Computed values

Q: What does optB88-vdW//r2SCAN+rVV10 give for the reaction N-H* + MoCl5 → N-MoCl4* + HCl at a full inhibitor layer of 2,2,6,6-tetramethyl-3,5-heptanedione (enol) (bound by Hthd + NH2* → C11H19O2* + NH3; 1.7 per nm²) on amorphous Si3N4 with 4.3×10¹⁴ cm⁻² NH2 and 4.3×10¹⁴ cm⁻² NH (slab cell with a surface area of 1.16 nm²) (remark: not checked against measurements; its edge-sharing tetrahedra may be unusually reactive; one patch of a glass that a learned potential made; the by-product is still bonded; the slab has a lower form)?
A: The ΔE (separated reactants → intermediate with by-product still attached) is 0.84 eV.

Q: What does optB88-vdW//rev-vdW-DF2 give for the surface reaction NH3* + F* → NH2* + HF* on the Si-terminated CoSi2(111) surface (remark: not checked against measurements)?
A: The reaction energy with each species adsorbed separately is 0.90 eV.

Q: What does rev-vdW-DF2//r2SCAN+rVV10 give for the reaction [C2H2N3]* + Ru(EtCp)2 → EtCp* + [C2H2N3]Ru(EtCp) (Ru(EtCp)2 = bis(ethylcyclopentadienyl)ruthenium) at a full inhibitor layer of 1,2,4-triazole (bound by triazole + OH* → C2H2N3* + H2O; 3.4 per nm²) on amorphous SiO2 film surface with an areal OH density of 4.1/nm² (slab cell with a surface area of 1.45 nm²) (remark: not checked against measurements; one patch of a glass that a learned potential made; the by-product is still bonded; the slab has a lower form)?
A: The ΔE (separated reactants → intermediate with by-product still attached) is 1.18 eV.

Q: What does RPBE//rev-vdW-DF2 give for the elementary step N(CH3)3* + O* → CH3N(CH2)CH3* + OH* on Mo(110) (remark: not checked against measurements)?
A: The reaction energy with each species adsorbed separately is 0.61 eV.

Task: estimate the optB88-vdW//r2SCAN+rVV10 result for the reaction [C2H3O2]* + Ti(NMe2)4 → NMe2* + [C2H3O2]Ti(NMe2)3* (Ti(NMe2)4 = tetrakis(dimethylamido)titanium) at a full inhibitor layer of acetic acid (bound by AcOH → C2H3O2* + ½ H2; 7.6 per nm²), less one molecule per cell, on bare ruthenium(0001) (slab cell with a surface area of 1.57 nm²) (remark: not checked against measurements; a chelated product may be lower; a product has no bond to the surface, and might desorb).
Answer: reaction energy to the adsorbed products, relative to the separated reactants 0.27 eV

Task: estimate the rev-vdW-DF2//r2SCAN+rVV10 result for the reaction H* + H* → H2(g) (recombinative desorption) at two neighbouring top atoms (C-H and C-H) on H-covered diamond(111) (lateral cell size 0.88 nm²) (remark: not checked against measurements).
Answer: reaction energy to the separated products 4.25 eV

Task: estimate the r2SCAN+rVV10 result for the reaction Si-O + HCl → Si-Cl + H-O of one molecule with one Si-O bond in OSG (SiCOH) with one methyl group per Si atom (modeled as Si22C22O33H66) (at one 1.65 Å bond in a bridge with Si–O–Si angle 128°, chosen for an energetically low product, nearest neighbours 3 O and 1 C for the attacked Si and 2 Si for the leaving O) (remark: this method missed its lab check on reaction energies; the glass is a bond-switching model).
Answer: reaction energy relative to the gas-phase molecule and the pristine glass (negative = exothermic) -0.32 eV

Q: What does RPBE//rev-vdW-DF2 give for *CH3OH → *CH2OH + *H over Ir(111) (remark: not checked against measurements)?
A: The reaction energy with each species adsorbed separately is -0.01 eV.

Task: estimate the r2SCAN+rVV10//rev-vdW-DF2 result for AlH3(N(CH3)3)* → AlH2(N(CH3)3)* + H* on Al/Rh-terminated RhAl(110) (remark: this method puts whole depositions too far uphill).
Answer: reaction energy with each species adsorbed separately -0.01 eV

Task: estimate the rev-vdW-DF2 result for the reaction Sc(N(CH3)2)* → Sc(CH3NCH2)* + H* on Al/Sc-terminated Al3Sc(111) (remark: this method puts whole depositions too far uphill).
Answer: reaction energy with each species adsorbed separately 0.01 eV

Task: estimate the optB88-vdW//rev-vdW-DF2 result for the reaction Ti(CH3)CpCl2* → TiCpCl2* + CH3* on Al-terminated γ-TiAl(110) (remark: this method puts whole depositions too far uphill).
Answer: reaction energy with each species adsorbed separately -0.57 eV

Q: What does RPBE//r2SCAN+rVV10 give for the etch step HF(g) → F (on 3 Ti) + H (on 3 Ti) (HF breaking its H-F bond) on adsorbate-free Ti(0001) (A = 1.19 nm² per surface cell) (remark: not checked against measurements; its electronic state is in doubt; r2SCAN+rVV10's magnetism here may be an artefact)?
A: The reaction energy referenced to the separated reactants is -3.14 eV.